Within DFT-r2SCAN, copper aluminum disulfide (Pmc2$_{1}$, orthorhombic) is found to have a net moment of 0.00 μB/atom.
Lu$_{3}$Bi$_{2}$Zr$_{3}$O$_{8}$ (P4/mmm, tetragonal) was studied in DFT-r2SCAN, where its net moment equals 0.00 μB/atom.
Within r2SCAN+D4, Bi$_{2}$Cu$_{3}$Te$_{3}$I$_{3}$ (P31m, trigonal) is found to have a net moment of 0.00 μB/atom.
CaRh$_{6}$SbAs$_{3}$ (P-6m2, hexagonal) was studied in DFT-PBEsol, where its net moment equals 0.00 μB/atom.
K2CoH7 (P42nm) was studied in DFT-r2SCAN, where its net moment equals 0.00 μB/atom.
Within DFT-r2SCAN, NaSrSb (P6$_{3}$/mmc, hexagonal) is found to have a net moment of 0.00 μB/atom.
EuPO$_{3}$F (P2$_{1}$/m, monoclinic) was studied in r2SCAN+rVV10 (remark: the magnetic order is undecided), where its net moment equals 1.17 μB/atom.
MnC2O5 (C2) was studied in DFT-PBE, where its net moment equals 0.00 μB/atom.